DFT results

- Au3Cs4NH2 (space group Amm2): HSE06 calculated E_gap 1.4 eV
- VCrBO7 (space group P1): r²SCAN+U density 2.31 g/cc